compound & space group & case & theory & remark & result \\
\hline
Ga3AlN4 & Cm, no. 8 & (11-1)-oriented surface, Ga2N2 termination above GaAlN2, from the bulk band edges & HSE06 hybrid DFT & - & electron affinity χ 2.70 eV \\
Y3ScO6 & Ia-3, no. 206 & Y_Sc center & r2SCAN with HSE06 band edges & Its formation energy is below zero at every Fermi level, so either the crystal takes up this defect in bulk, or a competing phase that would limit it isn't listed & acceptor ionization energy (0/-1) 5.14 eV; E_c − ε(0/-1) 0.22 eV; ε(-1/-2) − E_v 5.28 eV; E_c − ε(-1/-2) 0.09 eV \\
FeHfSbO6 & P42nm, no. 102 & (100)-oriented surface, 3 O termination above FeHfSb, from the bulk band edges & r2SCAN+U & - & IP 8.21 eV \\
CaSnS2 & P21/m, no. 11 & - & r2SCAN+rVV10 & - & E_exf per unit area 36.7 meV Å⁻²; exfoliation energy per atom 76 meV atom⁻¹; ionisation energy I of the free-standing layer 4.29 eV \\